Task: estimate the LDA+SOC result for intermetallic NaPb (space group P4/mmm, #123).
Answer: DOS within ~0.2 eV of EF 0.482 states/eV per atom